Compound	Case	Theory	Strain energy per atom [meV per atom]	Uniaxial stress (tension positive) [GPa]
cubic sodium tungstate	-4.5% strain along [111], no Poisson relaxation	GGA-PBEsol	8.548	-4.689
wurtzite indium phosphide	+4.5% [0001] uniaxial strain	GGA-PBEsol	17.20	5.020